Q: What does r2SCAN-D4/SMD//B3LYP-D4 with no outer waters give for the aqueous conversion of [Zn(C2H2N3)(H2O)5]⁺ (octahedral, singlet, ligand bound by 1 ring N) to [Zn(C2H3N3)(OH)(H2O)3]⁺ (trigonal bipyramidal, singlet, ligand bound by 1 ring N, protonated at ring N) (balanced by liquid water; ligand, in any protonation state: 1,2,3-triazole) (remark: not checked against measurements)?
A: The standard Gibbs energy change at 25 °C is 18.8 kJ/mol.

Q: What does LC-ωPBE-D3(BJ)/SMD//B3LYP-D4 with no outer waters give for the aqueous conversion of [Mn(NH2OH)2(H2O)4]²⁺ (octahedral, sextet, ligand bound by 1 O on N and 1 amine N, protonated at O on N and amine N) to [Mn(NH2OH)2(H2O)4]²⁺ (octahedral, sextet, ligand bound by 2 O on N, protonated at amine N ×2) (ligand, in any protonation state: hydroxylamine) (remark: not checked against measurements)?
A: The standard Gibbs energy change at 25 °C is 11.4 kJ/mol.

Q: What does r2SCAN-D4/SMD//B3LYP-D4 with no outer waters give for the aqueous conversion of [MoF5(H2O)] (octahedral, doublet) to [MoF5(H2O)2] (capped trigonal prismatic, doublet) (balanced by liquid water) (remark: not checked against measurements)?
A: The standard Gibbs energy change at 25 °C is 20.5 kJ/mol.

Task: estimate the LC-ωPBE-D3(BJ)/SMD//B3LYP-D4 with no outer waters result for the aqueous conversion of [Cu(NO3)2(H2O)2]⁻ (tetrahedral, singlet, ligand bound by 2 O) to [Cu(NO3)2]⁻ (linear, singlet, ligand bound by 2 O) (balanced by liquid water; ligand, in any protonation state: nitrate) (remark: not checked against measurements).
Answer: standard Gibbs energy change at 25 °C -20.4 kJ/mol

Q: What does ωB97M-V/SMD//B3LYP-D4 with 12 explicit outer waters and a learned potential's vibrations give for the aqueous conversion of [In(C3H5NO2S)(H2O)4]⁺ (octahedral, singlet, ligand bound by 1 amine N and 1 thiol S) to [In(C3H5NO2S)(H2O)3]⁺ (octahedral, singlet, ligand bound by 1 amine N, 1 carboxyl O and 1 thiol S) (balanced by liquid water; ligand, in any protonation state: L-cysteinate) (remark: not checked against measurements; unsure by about 10 kJ/mol)?
A: The standard Gibbs energy change at 25 °C is 20.0 kJ/mol.

Q: What does LC-ωPBE-D3(BJ)/SMD//B3LYP-D4 with no outer waters give for the aqueous conversion of [Mn(HO2)(OH)(H2O)4] (octahedral, sextet, ligand bound by 1 O, protonated at O) to [Mn(H2O2)(OH)2(H2O)3] (octahedral, sextet, ligand bound by 1 OH, protonated at O and coordinated O) (balanced by liquid water; ligand, in any protonation state: peroxide) (remark: not checked against measurements)?
A: The standard Gibbs energy change at 25 °C is -4.7 kJ/mol.

Q: What does PBE0-D3(BJ)/SMD//B3LYP-D4 with no outer waters give for the aqueous conversion of [Ga(C6H6O7)(H2O)4]⁺ (octahedral, singlet, ligand bound by 1 alcohol O and 1 carboxyl O, protonated at carboxyl O ×2) to [Ga(C6H7O7)(OH)(H2O)3]⁺ (octahedral, singlet, ligand bound by 1 alcohol OH and 1 carboxyl O, protonated at carboxyl O ×2 and coordinated alcohol O) (balanced by liquid water; ligand, in any protonation state: citrate) (remark: not checked against measurements)?
A: The standard Gibbs energy change at 25 °C is 14.9 kJ/mol.

Task: estimate the PBE0-D3(BJ)/SMD//B3LYP-D4 with no outer waters result for the aqueous conversion of [NiCl3(H2O)3] (octahedral, doublet) to [NiCl3(H2O)2] (square pyramidal, doublet) (balanced by liquid water) (remark: not checked against measurements; spin-contaminated).
Answer: standard Gibbs energy change at 25 °C 13.1 kJ/mol

Task: estimate the PBE0-D3(BJ)/SMD//B3LYP-D4 with no outer waters result for the aqueous conversion of C10H14N2O8²⁻ (singlet, protonated at amine N ×2) to C10H14N2O8²⁻ (singlet, closed by a hydrogen bond from an acidic OH to another of its oxygens, protonated at amine N and carboxyl O) (ligand, in any protonation state: ethylenediaminetetraacetate) (remark: not checked against measurements).
Answer: standard Gibbs energy change at 25 °C 4.9 kJ/mol

Task: estimate the PBE0-D3(BJ)/SMD//B3LYP-D4 with no outer waters result for the aqueous conversion of [Sn(OH)4(H2O)2] (distorted octahedral, singlet) to [Sn(OH)4(H2O)] (trigonal bipyramidal, singlet) (balanced by liquid water) (remark: not checked against measurements).
Answer: standard Gibbs energy change at 25 °C 0.9 kJ/mol

Q: What does PBE0-D3(BJ)/SMD//B3LYP-D4 with no outer waters give for the aqueous conversion of [FeCl3(H2O)3] (distorted octahedral, sextet) to [FeCl3(H2O)2] (trigonal bipyramidal, sextet) (balanced by liquid water) (remark: not checked against measurements)?
A: The standard Gibbs energy change at 25 °C is 3.4 kJ/mol.

Q: What does r2SCAN-D4/SMD//B3LYP-D4 with no outer waters give for the aqueous conversion of [Al(C3H3O4)(H2O)4]²⁺ (octahedral, singlet, ligand bound by 2 carboxyl O, protonated at carboxyl O) to [Al(C3H3O4)(H2O)5]²⁺ (octahedral, singlet, ligand bound by 1 carboxyl O, protonated at carboxyl O) (balanced by liquid water; ligand, in any protonation state: malonate) (remark: not checked against measurements)?
A: The standard Gibbs energy change at 25 °C is -6.9 kJ/mol.